Crystal & Space group & Method & Mean Bader charge (Ca) [e] & Mean Bader charge (Fe) [e] & Mean Bader charge (Zr) [e] & Mean Bader charge (Nb) [e] & Mean Bader charge (O) [e] \\
\hline
NbZrFeCaO7 & Cc, #9 & r2SCAN+U & 1.63 & 1.92 & 2.69 & 2.90 & -1.30 \\